Computed values

Calculations on CuInSe4Zn2 (I-4) with r²SCAN, averaged at 300 K yield a ⟨m_h*⟩ of 0.89 m_0.
Calculations on Mg2O10RbTa3 (P4/mmm) with HSE yield a calculated bandgap energy of 3.0 eV.